First-principles data

At the DFT (r2SCAN) level, Zr2Ru5Ga2 (No. 63) shows a theoretical band gap of 0.00 eV.

At the DFT (PBEsol) level, the ThRuInH2 (11-24) surface (No. 194) shows a work function of 3.77 eV.

According to r2SCAN+U, AuVMoO6 (No. 11) has a density of 5.44 g/cm³.

According to DFT (r2SCAN), the WC-type niobium nitride (30-31) surface has a surface energy of 2.93 J/m².

At the hybrid DFT (HSE06) level, RbCuThSeS2 (Cmcm) shows a theoretical least direct gap of 2.85 eV, a theoretical band gap with spin-orbit coupling of 2.82 eV, a density of 5.14 g/cm³ and an energy above competing phases of 2 meV/atom.

According to r2SCAN+rVV10, MgSn3Si2Te8 (No. 166) has a net moment of 0.00 μB per atom.

According to DFT (r2SCAN), the ordered Cs0.25K0.75 (10-10) surface (No. 194) has a surface energy of 0.09 J/m².

At the rev-vdW-DF2 level, Pd2SiSe4 (No. 97) shows an energy of formation of -0.35 eV per atom.